Within DFT-PBEsol, a C_{B} center in cubic BAs in F-43m, #216 (in the q = +1 charge state) is found to have a shortest C–As distance around C (×4) of 2.05 angstrom and a harmonic carbon–arsenic stretch constant for the 4 closest arsenic atoms of 6.4 eV/Å².